First-principles data

## bare In$_{0.5}$Ga$_{0.5}$As (110) substrate, surface Ga atom (bonded to 3 As, and to O of the adsorbate; 0.6 Å below the adsorbate-free surface's top heavy atom) beside intact adsorbed MoO2Cl2, coverage 0.69 per nm²
PBEsol ΔSCF on r²SCAN+rVV10 geometries results
remark: its lab check passed, but had no case like this; the alloy is an ordered stand-in
core-level Ga 2p3/2 binding-energy shift (relative to the substrate's own line): -0.02 eV